Calculated properties

According to MACE-MPA-0 (machine-learned potential), CaZnOS (P63mc, no. 186) (-0.75% strain applied along the [11-20] axis) has an atomic volume of 18 Å³ per atom.
According to PET-OMat-S (machine-learned potential), HfRuNiAl (F-43m, no. 216) has an atomic volume of 15 Å³ per atom.
According to HSE12, Lu2Se3 (P-3m1, no. 164) has an atomic volume of 30 Å³ per atom.
At the DFT-LDA level, ordered CuGaS1.5Te0.5 (P3m1, no. 156) shows an atomic volume of 20 Å³ per atom.
At the PET-OMat-S (machine-learned potential) level, MnCr7 (I4/mmm) shows an atomic volume of 12 Å³ per atom.
According to hybrid DFT (HSE06), Be4SO3 (Amm2, no. 38) has an atomic volume of 9 Å³ per atom.
At the optPBE-vdW level, ordered WSe0.5S0.5Te (Pm, no. 6) shows an atomic volume of 24 Å³ per atom.
At the GFN1-xTB (tight binding) level, B5P2As2Sb (R3m) shows an atomic volume of 13 Å³ per atom.
According to r2SCAN+SOC, LuNbSe4 (C2/c, no. 15) has an atomic volume of 24 Å³ per atom.
At the N12 level, cubic antiperovskite Sr3SnO ((001) in-plane biaxial strain of +2.4%) shows an atomic volume of 27 Å³ per atom.
At the DFT (PBEsol) level, SnGe4O9 (C2) shows an atomic volume of 13 Å³ per atom.
According to HSE06+D3(BJ), NbSn3S2Se6 (P3m1, no. 156) has an atomic volume of 22 Å³ per atom.